FePd2Zn, thin film exposing the (110) face, ≈8 Å thick, Zn → Ag substitution at the outermost Zn sites; hybrid DFT (HSE06) (remark: doubtful); spin polarisation near the Fermi level: -23.33 %
In2SeS (P63mc), sheet, 2 layers; r²SCAN+D3(BJ)-ATM+SOC; electron affinity: 4.37 eV
Y3Cu4Si4 (No. 12), Zn substituting for Cu (Zn_{Cu}), 1/12 substitution; PET-OMat-S (machine-learned potential); substitution energy: 0.12 eV
VMo (No. 221); WC (remark: doubtful: it includes the strain energy of another functional's geometry); formation energy: -0.12 eV per atom
Y4PtCu3 (Pmm2); DFT (r2SCAN); formation energy: -0.55 eV per atom
ZrCuSn (P-6m2); PET-MAD-S 1.6 (machine-learned potential); shear modulus (Hill average): 54.92 GPa; Young's modulus (Hill average): 140.8 GPa; elastic constant C11: 181.0 GPa; elastic constant C12: 88.48 GPa; elastic constant C13: 70.76 GPa; elastic constant C33: 154.0 GPa
Zr2TaS6, neutral S vacancy (next to 2 Ta and 1 Zr) in a sheet, 27-atom cell; mBEEF (remark: doubtful); density of states within about 0.4 eV of the Fermi level: 0.327 states/eV per atom
Ti2Co2In (No. 127), (100)-oriented surface, film 10.5 angstroms in thickness; HISS; calculated band gap: 0.00 eV